At the r2SCAN + transition-state theory level, H_i defect in amorphous In-Ga-Mg oxide, cation ratio In:Ga:Mg = 1:1:1 (independent structural model 5 with 154 atoms) (remark: a learned potential made the glass; the activation energy is too high, to judge by measurements on In-Ga-Zn oxides) shows a diffusion activation energy of the defect (charge state +1, 100–400 °C) of 1.81 eV and a log10 D0 (cm²/s), q = +1, 100–400 °C of 0.1. At the r2SCAN meta-GGA level, an O atom (bonded to 1 In and 3 Zn; 3.98 Å from the defect) at interstitial H (charge +1; as a hydroxyl; nearest metals Zn at 2.3 Å, Zn at 2.4 Å, Zn at 2.5 Å, In at 2.6 Å and Zn at 2.7 Å) in amorphous In-Zn oxide (In:Zn = 1:2) (remark: not checked against measurements; a learned potential made the glass; includes a lasting rearrangement of the glass; without the cell's charged background, about 0.2 eV higher per unit of positive charge; with the core hole its sign may differ) shows an initial-state ΔBE(O 1s) vs. the O mean in the defect-free film of 0.53 eV and an O 1s binding energy shift without final-state effects, relative to the same atom in the absence of the defect of 0.04 eV. According to DFT (PBEsol), the band of the O-H stretch of hydrogen-bonded OH bonded to Si (the lower in wavenumber of 2 such; one mode per cell) at the reacting site before the step Zr-O-H* + HfCl4 → Zr-O-HfCl3* + HCl (earlier: ZrCl4 binds at O-H and loses Cl as HCl, then H2O replaces the grafted group's Cl with OH, releasing HCl (three times)) on hydroxylated (101) face of α-cristobalite SiO₂ with 4.9 OH nm⁻² present as single silanols (cell area 1.6 nm²) has an average interatomic distance in the bonds that stretch of 1.006 Å. According to r2SCAN ΔSCF on r2SCAN+rVV10 geometries, a C atom (in C3H7O; bonded to 3 H and C; C-C 1.51 Å) of reacted iPrOH (split into C3H7O (on Si) and H (on N)) on bare (0001) face of beta-Si₃N₄ (0.67 nm⁻² coverage) (remark: not checked against measurements; the surface is metastable, as it has a lower form; other products may be lower) has a carbon 1s binding-energy shift relative to gas-phase (CH3)2CHOH C bonded to 3 H and C, averaged over 2 such atoms of -1.19 eV, an initial-state part of the C 1s shift (relative to C bonded to 3 H and C in gaseous iPrOH, a mean over 2 such atoms) of -0.02 eV and a final-state (screening) part of the C 1s shift (relative to C bonded to 3 H and C in gaseous iPrOH, a mean over 2 such atoms) of -1.17 eV. According to HSE06 on r2SCAN+rVV10 geometries, zinc blende GaN with Be on 8.33% of the cation sites and Hf on 8.33% of the cation sites (stress-free, one quasi-random Ga40Be4Hf4N48 cell) (remark: this method missed its lab check) has a calculated band-gap energy (counting any defect levels) of 3.2 eV. At the HSE06 hybrid DFT level, a C dopant on an O site paired with a W dopant on a Hf site (C_O–W_Hf) in baddeleyite-type hafnium(IV) oxide (charge -1, spin 1/2, on the O site with 4 Hf at a mean 2.20 Å, about C1 symmetry, nucleus: W with 1 C at 1.85 Å and 6 O at 2.00 to 2.71 Å, part of the defect and with the most spin) shows a spin-up minus spin-down electron count in the atom's Voronoi cell of 0.827 electrons, a s contribution to the site's PAW-sphere spin magnetisation of 0.044 electrons, a p-orbital spin population in the atom's PAW sphere of 0.002 electrons and a Nd↑ − Nd↓ in the atom's PAW sphere of 0.795 electrons. According to RPBE on rescaled r2SCAN geometries, interstitial C (Cᵢ) in rhenium (P6₃/mmc) (CH₄ and H₂ partial pressures of 1 bar each, compound formation neglected) (remark: the same calculation in r2SCAN missed its lab check on heats of solution) has a log₁₀ solubility of C (C/host atomic ratio) at 100 °C of -11.9 and a log₁₀ solubility of C (C/host atomic ratio) at 400 °C of -4.4. According to LAK on r2SCAN geometries, a Ga atom (bonded to 5 O; 3.34 Å from the defect) at interstitial H (charge -1; as H on metal; nearest metals Ga at 1.7 Å, In at 2.2 Å, Ga at 2.8 Å, Zn at 2.9 Å and In at 3.0 Å) in amorphous indium gallium zinc oxide with an atomic ratio of In:Ga:Zn = 2:3:1 (remark: such values missed their lab check; a learned potential made the glass; usually not the lowest form at this charge; includes a lasting rearrangement of the glass) has a C_Q (e²qQ/h) of ⁷¹Ga of 20.2 MHz.